Simulation summary

PBEsol run on K4I3F [Pm-3m] (remark: doubtful: the cell and its end members may not have kept one structure) finished: mixing enthalpy with respect to Fm-3m KI and Fm-3m KF = 151.9 meV per atom